crystal & space group & case & functional & cell spin magnetic moment [μ_B] & maximum atom-resolved spin moment [μ_B] \\
\hline
CuAlSSe & Cc & Sn substituting for Al, 1 in 10 & r2SCAN+rVV10 & 1 & 0.158 \\
Mg₂SiO₄ (magnesium orthosilicate) & P3̄m1 & cobalt substitutional on silicon (Co_Si), substitution level 1/6 & DFT-PBEsol & 5 & 2.893 \\